Computed values

rev-vdW-DF2//r²SCAN+rVV10 gives the reaction O-Ru(EtCp)* + N2H4 → O-Ru(NHNH2)* + EtCpH (co-reactant's ligand exchange; following O-H* + Ru(EtCp)(dmpd) → O-Ru(EtCp)* + Hdmpd; the grafted Ru is bonded to one O and one OH of the surface; dmpd = 2,4-dimethylpentadienyl) on α-cristobalite SiO2(101) with 4.9 single Si-OH groups per nm² (lateral cell area of 1.63 nm²) (remark: r2SCAN+rVV10 missed its lab check on barriers; a spin crossing wasn't calculated; the reference surface relaxed to a lower form) an Ea from the adsorbed state of 1.55 eV, a transition-state energy relative to the separated reactants of 0.09 eV, a reverse reaction barrier measured from an intermediate of 0.97 eV and a max(Ej − Ei) over all states i and later states j of the reaction path, including the desorbed state of 3.86 eV.